- C-type Y2O3, Mn on Y's site, on the Y site with 6 O neighbours at a mean 2.28 Å, net spin 4 μB at charge +2 and 3 μB at charge +1: HSE (remark: the same atoms are lower as another defect; such energies were too low in their lab check) vertical emission energy if radiative (electron capture at charge +2) 3.96 eV
- β-Ga₂O₃, V_O–N_O center, 3-fold Ga-coordinated O site (mean distance 1.91 Å) and 4-fold Ga-coordinated O site (mean distance 2.01 Å), total magnetic moment 1 μB for q = 0 and 0 μB for q = -1, metastable configuration for q = -1: HSE (remark: one charge is never the lowest (negative U); the host also self-traps holes; such energies were too low in their lab check) vertical emission energy if radiative (hole capture at charge -1) 2.06 eV
- C (space group Fd-3m), Na on C's site, net spin 1 μB at charge -2 and 0 μB at charge -3: DD-r²SCAN (remark: an unsure charge correction; such values missed their lab check) vertical emission energy if radiative (electron capture at charge -2) 0.45 eV, vertical photoionization energy (electron release from charge -3) 0.73 eV, vertical emission energy if radiative (hole capture at charge -3) 4.85 eV, vertical photoionization energy (hole release from charge -2) 5.13 eV
- zinc-blende CdTe (space group F-43m), Pb on Cd's site, net spin 1 μB at charge +1 and 0 μB at charge 0: r²SCAN (remark: such energies were too low in their lab check) vertical emission energy if radiative (electron capture at charge +1) 0.72 eV, vertical photoionization energy (electron release from charge 0) 1.09 eV, vertical emission energy if radiative (hole capture at charge 0) 0.08 eV, vertical photoionization energy (hole release from charge +1) 0.45 eV
- ordered Hf₀.₅Zr₀.₅O₂ (space group Pc), Hᵢ–C_O center, O site, CN = 2 Hf + 2 Zr, ⟨d⟩ = 2.19 Å, M = 1 μB (q = 0) and 0 μB (q = -1), metastable geometry for q = 0: HISS (remark: one charge is never the lowest (negative U); the host also self-traps holes; such values missed their lab check) vertical emission energy if radiative (hole capture at charge -1) 2.02 eV, vertical photoionization energy (hole release from charge 0) 4.29 eV
- monoclinic HfO2 (space group P21/c), Ca on Hf's site next to a vacancy of O, on the O site with 3 Hf neighbours at a mean 2.08 Å, net spin 0 μB at charge 0 and 1 μB at charge -1, in a metastable form at charge -1: DD-r²SCAN (remark: the host also self-traps holes; such values missed their lab check) vertical emission energy if radiative (hole capture at charge -1) 3.39 eV, vertical photoionization energy (hole release from charge 0) 6.18 eV
- Si, Feᵢ–Ga_Si center, net magnetization 4 μB (q = +1), 3 μB (q = 0): DD-r²SCAN (remark: such values missed their lab check) vertical emission energy if radiative (electron capture at charge +1) 0.88 eV, vertical photoionization energy (electron release from charge 0) 1.04 eV, vertical emission energy if radiative (hole capture at charge 0) 0.11 eV, vertical photoionization energy (hole release from charge +1) 0.27 eV
- AlN, V_Al–Ca_Al center, net magnetization 0 μB (q = 0), 1 μB (q = -1): HISS (remark: a lower electronic state was found; such values missed their lab check) vertical emission energy if radiative (electron capture at charge 0) 2.90 eV, vertical photoionization energy (electron release from charge -1) 5.42 eV, vertical emission energy if radiative (hole capture at charge -1) 1.20 eV, vertical photoionization energy (hole release from charge 0) 3.71 eV
- alpha-quartz SiO₂ (space group P3₂21), P_Si–C_O center, net magnetization 2 μB (q = +1), 1 μB (q = 0): HISS (remark: such values missed their lab check) vertical emission energy if radiative (electron capture at charge +1) 3.52 eV, vertical photoionization energy (electron release from charge 0) 6.32 eV, vertical emission energy if radiative (hole capture at charge 0) 2.65 eV, vertical photoionization energy (hole release from charge +1) 5.45 eV
- zincblende SiC, F_C defect, net magnetization 0 μB (q = +3), 1 μB (q = +2): HSE (remark: such energies were too low in their lab check) vertical emission energy if radiative (electron capture at charge +3) 0.96 eV, vertical photoionization energy (electron release from charge +2) 1.31 eV, vertical emission energy if radiative (hole capture at charge +2) 0.92 eV, vertical photoionization energy (hole release from charge +3) 1.27 eV
- InP, Pd_In defect, net magnetization 2 μB (q = +1), 3 μB (q = 0): HSE (remark: the same atoms are lower as another defect; the spin is unsure; such energies were too low in their lab check) vertical emission energy if radiative (electron capture at charge +1) 1.12 eV, vertical photoionization energy (electron release from charge 0) 1.34 eV, vertical photoionization energy (hole release from charge +1) 0.23 eV
- rutile SnO2 (space group P42/mnm), Mg on Sn's site, net spin 2 μB at charge 0 and 1 μB at charge -1: DD-r²SCAN (remark: such values missed their lab check) vertical emission energy if radiative (electron capture at charge 0) 0.98 eV, vertical photoionization energy (electron release from charge -1) 3.60 eV, vertical emission energy if radiative (hole capture at charge -1) 0.39 eV, vertical photoionization energy (hole release from charge 0) 3.01 eV
- monoclinic ZrO₂ (space group P2₁/c), As_O defect, oxygen site having 4 zirconium neighbours, mean distance 2.21 Å, excess of spin-up over spin-down worth 0 μB at charge +3 and 1 μB at charge +2, charge +2 relaxed to a metastable form: r²SCAN (remark: it has rearranged away from the named sites; one charge is never the lowest (negative U); the host also self-traps holes; such energies were too low in their lab check) vertical emission energy if radiative (hole capture at charge +2) 2.83 eV
- InGaZnO4 (space group P2/m), W on In's site next to interstitial O, with its cations ordered, on the In site with 6 O neighbours at a mean 2.19 Å, net spin 0 μB at charge +3 and 1 μB at charge +2, in a metastable form at charge +3: HISS (remark: a lower electronic state was found; one charge is never the lowest (negative U); such values missed their lab check) vertical emission energy if radiative (electron capture at charge +3) 0.51 eV, vertical photoionization energy (hole release from charge +3) 3.54 eV
- GaAs, Hᵢ–Ga_As center, net magnetization 0 μB (q = +1), 1 μB (q = 0): DD-r²SCAN (remark: the spin is unsure; such values missed their lab check) vertical emission energy if radiative (electron capture at charge +1) 0.83 eV, vertical photoionization energy (hole release from charge +1) 0.52 eV
- bixbyite In2O3 (space group Ia-3), Ag on In's site, on the In site with 6 O neighbours at a mean 2.19 Å, net spin 1 μB at charge +1 and 0 μB at charge 0, in a metastable form at charge +1: HISS (remark: such values missed their lab check) vertical emission energy if radiative (electron capture at charge +1) 1.47 eV, vertical photoionization energy (electron release from charge 0) 3.43 eV